DFT results

Task: estimate the r2SCAN+rVV10 result for a surface Ru atom (bonded to 6 Al and 4 Ru, and to F of the adsorbate; 0.1 Å above the adsorbate-free surface's top heavy atom) beside reacted SiMe3F (split into C2H6FSi (on Ru) and CH3 (on Ru)) on clean RuAl(110) slab (surface concentration Γ = 1.00 nm⁻²) (remark: other products may be lower).
Answer: shortest bond length Ru-Al 2.57 Å, longest bond length Ru-Al 2.60 Å, shortest bond length Ru-Ru 3.00 Å, longest bond length Ru-Ru 3.04 Å and bond length Ru-F (to the adsorbate) 2.26 Å